Computed values

1. Mo(CO)6 adsorbed on a free monolayer of MoS2, coverage 0.72 per nm², intact: RPA@PBEsol//r²SCAN+rVV10 (remark: not checked against measurements) adsorption energy (negative if bound) -0.34 eV